Calculated properties

orthorhombic YCr2SiC (No. 63) by DFT-r2SCAN → shear modulus G 78 GPa, elastic modulus (E) 190 GPa